With DFT-r2SCAN, we obtain for dissolved Rh in TiN in Fm-3m (rich limits set by the pure elements or spontaneous vacancies, ignoring other compounds) (remark: this method missed its lab check) an equilibrium activation energy Q for diffusion via Ti vacancies in the Ti-rich limit, measured from its lowest-energy site of 5.86 eV, an activation energy for N-vacancy-mediated diffusion at equilibrium under Ti-rich conditions, referenced to the most stable site of 3.37 eV, an activation energy for Ti-vacancy-mediated diffusion at equilibrium under N-rich conditions, referenced to the most stable site of 2.79 eV and an equilibrium activation energy Q for diffusion via N vacancies in the N-rich limit, measured from its lowest-energy site of 9.16 eV.